* Pb3Se2Te (space group P2/m): hybrid DFT (HSE06) theoretical widest gap near the Fermi level 0.635 eV, theoretical gap between filled and empty levels 0.635 eV